crystal	case	method	remark	ΔE‡ relative to the separated reactants [eV]	transition-state energy difference between the inhibited and uninhibited surfaces (inhibited − uninhibited, each at its best site) [eV]
OH-terminated amorphous Al2O3 (7.2 OH nm⁻²)	reaction O-H* + MoOCl4 → O-MoOCl3* + HCl at a full inhibitor layer of acetylacetone (enol) (bound by Hacac + OH* → C5H7O2* + H2O; 3.6 per nm²), 1.11 nm² cell	rev-vdW-DF2//r2SCAN+rVV10	not checked against measurements; from a constrained structure, not a true saddle; one patch of a glass that a learned potential made; the slab has a lower form	1.31	2.30